According to LDA, the (11-20) face of trigonal Cs4RhCuC4 (P-3m1) (t_film = 11.2 Å) has a conduction band minimum below the vacuum level of 0.90 eV.

According to PBEsol, the (001) face of rutile-type zirconia (t_film = 8.1 Å) has a conduction band minimum below the vacuum level of 2.17 eV. When ZrO2 (phase not stated) is measured, the electron affinity is 2.4 eV.

According to PBE, the (001) surface of ZnSnO3 (C2/m) (7.6 Å film) has a conduction band minimum below the vacuum level of 5.97 eV.

At the MS2 level, the (11-20) face of trigonal ordered Ga0.5In0.5As0.5Sb0.5 (P3m1) (t_film = 8.7 Å) shows a conduction band minimum below the vacuum level of 3.91 eV.

At the SCAN level, the (11-20) face of rhombohedral AlGaMgO4 (R3m) (t_film = 6.3 Å) shows a conduction band minimum below the vacuum level of 3.51 eV.

At the r2SCAN level, an isolated sheet of TiZrSnS6 shows a conduction band minimum below the vacuum level of 5.61 eV.

According to PBE, the (100) face of orthorhombic Ga3PAs2 (Imm2) (t_film = 7.9 Å) has a conduction band minimum below the vacuum level of 3.90 eV.

At the PBE0@PBE level, the (010) face of orthorhombic indium(I) iodide (InI) (Cmcm) (t_film = 18.7 Å) shows a conduction band minimum below the vacuum level of 2.83 eV.